With r²SCAN, we obtain for the (001) TiAu<sub>2</sub>Zn<sub>2</sub> surface (space group #63) (8.6 Å thick) a surface energy σ of 1.3 J m-2.